DFT results

At the r2SCAN meta-GGA level, FeNi₂ (I4₁/amd) shows a mean density of states in a window of roughly ±0.4 eV centred on EF of 0.690 states/eV per atom, a spin polarization near the Fermi level of -59.13 % and a maximum local spin moment of 3.100 Bohr magnetons.
At the optB88-vdW level, the neutral barium self-interstitial (Baᵢ) in Al₄BaMg₈ (I4/mmm) (supercell of 52 atoms) shows a mean density of states in a window of roughly ±0.4 eV centred on EF of 0.396 states/eV per atom.
At the HSE06 hybrid DFT level, a substitutional tin impurity at the indium site (SnIn) in GeIn₄La₃ (I4/mcm) (1 out of 16) (remark: doubtful: the cells may differ in a second way, such as a distortion that only some of them made, so their differences needn't come from the stated change) shows a mean density of states in a window of roughly ±0.4 eV centred on EF of 0.466 states/eV per atom.
According to HSE12s, Co2P (P-62m) has a mean density of states in a window of roughly ±0.4 eV centred on EF of 0.156 states/eV per atom, a spin polarization near the Fermi level of 46.89 % and a maximum local spin moment of 2.163 Bohr magnetons.
According to r2SCAN meta-GGA, Nb₂Sb₂TiZr₃ (I4mm) has a mean density of states in a window of roughly ±0.4 eV centred on EF of 0.675 states/eV per atom, a G_VRH of 62.36 GPa, an E_VRH of 160.6 GPa, a formation energy referenced to the P4/mmm phases of Ti₂NbSb and Zr₂NbSb of 23.93 meV/atom, a Voigt-Reuss-Hill Poisson ratio ν_VRH of 0.287 and a vL (polycrystal) of 5.234 km/s.
According to r2SCAN meta-GGA, N substituting for S (site 4 of 5) in Sn2Mo2S7Te (Cm) (1 in 28) has a mean density of states in a window of roughly ±0.4 eV centred on EF of 0.362 states/eV per atom.
According to DFT (PBEsol), a neutral Ge vacancy (site 2 of 5) in SnGe7 (C2/m) (32-atom cell) has a mean density of states in a window of roughly ±0.4 eV centred on EF of 0.196 states/eV per atom.
At the vdW-DF3-opt1 level, Al₃Cu₂RhScZr₂ (Amm2) (remark: doubtful: the average over energy may be far from the value at the Fermi level itself, and can even change the other way) shows a mean density of states in a window of roughly ±0.4 eV centred on EF of 0.792 states/eV per atom.
At the DFT (PBEsol) level, Cr₁₂Si₃Sn (Fm-3) shows a mean density of states in a window of roughly ±0.4 eV centred on EF of 0.701 states/eV per atom, a G_VRH of 144.9 GPa, an E_VRH of 364.2 GPa, a highest phonon frequency at q = 0 for the cell used in the calculation of 423.4 1/cm, a formation energy referenced to the Pm-3n phases of Cr₃Si and Cr₃Sn of 10.02 meV/atom and a Voigt-Reuss-Hill Poisson ratio ν_VRH of 0.256.
According to DFT (PBEsol), a substitutional selenium impurity at the copper site (SeCu) in infinite-layer CuO₂Sr (P4/mmm) (1 out of 8) has a mean density of states in a window of roughly ±0.4 eV centred on EF of 0.258 states/eV per atom.
According to optB86b-vdW, a neutral Mo-on-Ni antisite (site 3 of 3) in MoNi7 (P-6m2) (24-atom cell) has a mean density of states in a window of roughly ±0.4 eV centred on EF of 1.312 states/eV per atom.
At the DFT (PBEsol) level, a neutral cobalt-on-tantalum antisite (CoTa) in B₄Co₂Ta (Immm) (supercell of 35 atoms) shows a mean density of states in a window of roughly ±0.4 eV centred on EF of 0.410 states/eV per atom, a spin polarization near the Fermi level of -7.57 %, a total spin magnetic moment of the cell of 1.812 Bohr magnetons and a maximum local spin moment of 1.077 Bohr magnetons.
At the BLYP level, a substitutional germanium impurity at the silicon site (GeSi) in Al₆CoSi₂ (P31m) (1 out of 12) shows a mean density of states in a window of roughly ±0.4 eV centred on EF of 0.256 states/eV per atom.
According to r²SCAN-L, Al₃Cu₃Ti₂ (Pmmm) has a mean density of states in a window of roughly ±0.4 eV centred on EF of 0.721 states/eV per atom.
At the r2SCAN meta-GGA level, a substitutional cadmium impurity at the indium site (CdIn) in Ag₂InSSe₂ (Cc) (1 out of 6) shows a mean density of states in a window of roughly ±0.4 eV centred on EF of 0.558 states/eV per atom.
At the vdW-DF3-opt2 level, Al₅Ba₄InSr (P-6m2) shows a mean density of states in a window of roughly ±0.4 eV centred on EF of 0.669 states/eV per atom.
According to DFT (PBEsol), a neutral interstitial argon atom (Arᵢ) in YZnZr (Cmcm) (supercell of 36 atoms) has a mean density of states in a window of roughly ±0.4 eV centred on EF of 0.764 states/eV per atom.
According to OFR2, CTi₂V (P6₃/mmc) (remark: doubtful: the cell's symmetry or starting geometry may have kept it from a lower structure) has a mean density of states in a window of roughly ±0.4 eV centred on EF of 1.002 states/eV per atom.
At the r2SCAN meta-GGA level, CaLaSr₂Te₄ (P2/m) shows a mean density of states in a window of roughly ±0.4 eV centred on EF of 0.351 states/eV per atom, a G_VRH of 24.62 GPa, an E_VRH of 61.61 GPa, a Voigt-Reuss-Hill Poisson ratio ν_VRH of 0.251, a vL (polycrystal) of 3.816 km/s and a polycrystalline shear wave velocity of 2.200 km/s.
According to DFT (PBEsol), a neutral indium-on-rhodium antisite (InRh) in InPdRhY (F-43m) (supercell of 32 atoms) has a mean density of states in a window of roughly ±0.4 eV centred on EF of 0.555 states/eV per atom.
According to optB88-vdW, Co₅PtTaTi (Pmm2) has a mean density of states in a window of roughly ±0.4 eV centred on EF of 1.040 states/eV per atom.
At the r²SCAN+D3(BJ) level, AgCuGa (P-6m2) shows a mean density of states in a window of roughly ±0.4 eV centred on EF of 0.274 states/eV per atom.
According to HSE06 hybrid DFT, a substitutional lead impurity at the magnesium site (PbMg) in MgPt₂W (P4/mmm) (1 out of 8) has a mean density of states in a window of roughly ±0.4 eV centred on EF of 0.410 states/eV per atom.
According to HSE06 hybrid DFT, a substitutional nitrogen impurity at the boron site (NB) (9-fold site) in B₄Ba₂Pd₅ (C2/m) (1 out of 12) has a mean density of states in a window of roughly ±0.4 eV centred on EF of 0.169 states/eV per atom.
At the DFT-LDA level, a neutral Mo vacancy in HfMoN (P3m1) (27-atom cell) shows a mean density of states in a window of roughly ±0.4 eV centred on EF of 0.379 states/eV per atom.
At the DFT (PBEsol) level, a substitutional hafnium impurity at the zirconium site (HfZr) in C₃N₃Nb₂Zr₄ (C2/m) (1 out of 12) shows a mean density of states in a window of roughly ±0.4 eV centred on EF of 0.265 states/eV per atom.
At the TPSS level, Ga substituting for Al in BaAgAlH6 (F-43m) (1 in 4) shows a mean density of states in a window of roughly ±0.4 eV centred on EF of 0.055 states/eV per atom.
At the r2SCAN meta-GGA level, Ir₃Zn (P-6m2) shows a mean density of states in a window of roughly ±0.4 eV centred on EF of 0.926 states/eV per atom.
According to r²SCAN+D4, a neutral O interstitial in Fr3As (P63/mmc) (24-atom cell) has a mean density of states in a window of roughly ±0.4 eV centred on EF of 1.069 states/eV per atom.
According to DFT (PBEsol), a neutral copper vacancy (VCu) (next to 4 Cu and 4 Pt) in Ba₂Cu₅Pt₅ (Pmmm) (supercell of 24 atoms) has a mean density of states in a window of roughly ±0.4 eV centred on EF of 0.449 states/eV per atom.
At the HSE06 hybrid DFT level, a substitutional copper impurity at the cobalt site (CuCo) in CoIr₇ (Fm-3m) (1 out of 4) shows a mean density of states in a window of roughly ±0.4 eV centred on EF of 0.578 states/eV per atom, a spin polarization near the Fermi level of -8.60 % and a maximum local spin moment of 2.465 Bohr magnetons.
According to DFT (PBEsol), a neutral interstitial oxygen atom (Oᵢ) in AsMgRu (Pnma) (supercell of 24 atoms) has a mean density of states in a window of roughly ±0.4 eV centred on EF of 0.426 states/eV per atom.